Computed values

SiC (P63mc), As on C's site at the stacking fault (4,1) on (0001), 4H polytype, Zhdanov numbers counted towards the Si face, charge +1, relative to its hexagonal site in the bulk on the polar fault's lower-energy side | r²SCAN (VASP) (remark: not checked against measurements; uncertain by about 0.005 eV from the potential step across the fault) | E_site (cubic stacking, 0.3 Å from the fault midplane toward the anion face) 0.109 eV | E_seg (cubic stacking, 2.2 Å from the fault midplane toward the cation face) 0.170 eV | E_site (cubic stacking, 2.8 Å from the fault midplane toward the anion face) 0.005 eV | site energy at 4.7 Å from the fault center toward the cation face (hexagonal stacking) 0.132 eV | E_seg (cubic stacking, 9.8 Å from the fault midplane toward the cation face) 0.071 eV